At the VASP (PBE) level, garnet phosphor {Ca8Lu4}[Hf8](Al12)O48 activated with cerium shows a host lattice constant of 12.485 Å and an emission energy Eem of 2.880 eV.
At the PBEsol level, {Ca11Lu1}[Sc7Mg1](Si12)O48:Ce shows a host lattice constant of 12.188 Å.
At the VASP (LDA) level, garnet phosphor {Y9Sr3}[Al6Mg2](Si5Al4Ga3)O48 activated with cerium shows a host lattice constant of 11.996 Å, an emission energy Eem of 2.420 eV and a vibrational broadening at 300 K of 224 meV.
According to PBEsol, garnet phosphor {Lu12}[Al8](Al6Ga6)O48 activated with cerium has a host lattice constant of 11.908 Å.
At the VASP (LDA) level, garnet phosphor {Ca8Lu2Y2}[Hf8](Al12)O48 activated with cerium shows a host lattice constant of 12.271 Å, an emission energy Eem of 2.760 eV and a vibrational broadening at 300 K of 236 meV.
According to PBEsol, garnet phosphor {Y12}[Sc6Al2](Al12)O48 activated with cerium has a host lattice constant of 12.218 Å.
At the VASP (LDA) level, {Lu12}[Al8](Al12)O48:Ce shows a host lattice constant of 11.737 Å and an emission energy Eem of 2.534 eV.